Task: estimate the MS0 result for CoPd3 (Cmmm) (remark: doubtful: the cell isn't fully relaxed).
Answer: volume 13.8 Å³/atom

Task: estimate the GGA-PBEsol result for TlAuI4 (C2/m, monoclinic) (at a pressure of 0.5 GPa).
Answer: onset of strong absorption (10 per μm) 1.027 eV, reflectance at 589 nm 27.41 %, refractive index at 589 nm 1.992, extinction coefficient at 589 nm 1.423, refractive index at 193 nm 1.317 and extinction coefficient at 193 nm 1.353